Calculated properties

Q: What does r2SCAN+rVV10 give for ordered MoSe1.5Te0.5 (Imm2, orthorhombic) (remark: doubtful: it includes the strain energy of another functional's geometry)?
A: The formation energy is -0.6 eV per atom.

Q: What does r2SCAN meta-GGA give for MgAlCH (P4/mmm, tetragonal)?
A: The formation energy is 0.0 eV per atom.

Q: What does SevenNet-0 (machine-learned potential) give for PbTiO2S (P4/mmm, tetragonal)?
A: The formation energy is -1.8 eV per atom.

Q: What does r2SCAN+D4 give for MgZn2O3 (Cm, monoclinic) (ordered Cm structure with 39% unlike-atom pairs) (remark: doubtful: it includes the strain energy of another functional's geometry)?
A: The formation energy is -2.1 eV per atom.